First-principles data

| formula | symmetry | case | method | remark | result | lab value |
|---|---|---|---|---|---|---|
| stannite Cu₂CdSnS₄ | I4̄2m, #121 | vanadium at the Cd position, 1 out of 4 | PBEsol | - | calculated energy gap between occupied and unoccupied states 0.000 eV | - |
| Cs2ThI6 | P-3m1 | (10-10) surface, 7.2 Å film | HSE06 | - | calculated Eg^dir 4.188 eV | - |
| orthorhombic In₄GaTe₅ | Immm, #71 | (010) surface, 12.3 Å slab | HSE12s | doubtful | N(E) within ~0.2 eV of EF 0.275 states/eV per atom | - |
| chalcopyrite AgInSe₂ | I4̄2d, #122 | - | r2SCAN | - | G_Hill 13.61 GPa; E_VRH 37.51 GPa; elastic constant C11 62.34 GPa; elastic constant C12 45.73 GPa; elastic constant C13 45.87 GPa; elastic constant C33 60.47 GPa | - |
| rhombohedral Cs₄SSe | R3̄m, #166 | - | HSE06 | - | calculated largest spacing between adjacent energy levels near the Fermi level 2.734 eV; calculated energy gap between occupied and unoccupied states 2.734 eV | - |
| tetragonal Ba₄Sr₂AlGaO₂ | I4/mmm, #139 | - | r2SCAN | - | N(E) within ~0.4 eV of EF 0.646 states/eV per atom; G_Hill 21.53 GPa; E_VRH 54.07 GPa; Poisson's ratio from the Hill-averaged bulk and shear moduli 0.256; polycrystalline longitudinal elastic wave velocity vl 3.771 km s⁻¹; speed of sound (shear waves, polycrystal) 2.161 km s⁻¹ | - |
| rhombohedral Ba₂AgO₆I | R3̄, #148 | Br at the I position, 1 out of 4 | PBEsol | - | substitutional energy 3.64 eV | - |
| monoclinic K₂TeBr₄I₂ | C2/m, #12 | neutral I vacancy, 36-atom supercell, referenced to the pure elements | PBEsol+D3(BJ) | doubtful: it includes the strain energy of another functional's geometry | energy of formation 2.04 eV | - |
| Mg2Zn4SeS4Te | Cm | - | OFR2 | doubtful: it includes the strain energy of another functional's geometry | heat of formation -0.96 eV per atom | - |
| tetragonal BaIn₄Ga₃ | P4/mmm, #123 | neutral In vacancy, 32-atom supercell, referenced to the pure elements | r2SCAN | doubtful | energy of formation 0.58 eV | - |
| tetragonal YNbO₄ | - | (001) surface, 13.6 Å slab | HSE06 | - | valence band maximum below the vacuum level 8.33 eV | - |
| tetragonal MnFe₄PtNi₄ | P4mm, #99 | (110) surface, 7.2 Å slab | PBEsol | - | N(E) within ~0.2 eV of EF 1.070 states/eV per atom; spin polarization P close to the Fermi level -50.78 %; largest local magnetic moment (spin contribution) 3.970 Bohr magnetons | - |
| tetragonal Ba₂TaO₄ | I4/mmm, #139 | - | r2SCAN | - | cell volume per atom 16.0 Å³/atom | - |
| hexagonal BaCrS₃ | P6₃/mmc, #194 | Yb at the Ba position, 25% Yb doping | LDA | 4f moments left out | N(E) within ~0.4 eV of EF 0.539 states/eV per atom; spin polarization P close to the Fermi level 51.21 %; net spin magnetisation per cell 7.41 Bohr magnetons; largest local magnetic moment (spin contribution) 1.757 Bohr magnetons | - |
| hexagonal Pt | P6₃/mmc, #194 | (101̄0) surface, 9.5 Å slab | HSE06 | - | work function Φ 5.55 eV | Pt (Fm-3m): work function 5.65 eV (thermionic) |
| monoclinic Sr₂In₃Bi₂ | C2/m, #12 | (110) surface, 9.5 Å slab | PBEsol | - | work function Φ 3.26 eV | - |